Calculated properties

When the (EtCp)Rh(CO)2/purge/CH₃CH₂OH/purge sequence for thermal ALD of Rh on Rh(111) (doses: 10 Pa for 2 s then 100 Pa for 10 s, with 5 s purges) is calculated with a mean-field microkinetic model on r2SCAN+rVV10//rev-vdW-DF2 (worse than guessing on published processes) (remark: this model missed its lab check; the model has no sink for the precursor's carbon, so any that stays limits growth; the slab's lower magnetic state isn't used; no growth of Rh, with solid C favoured; that may be false, as this functional puts deposition too far uphill), the net Rh deposition per ALD cycle at 300 °C is 0.00 atoms/nm².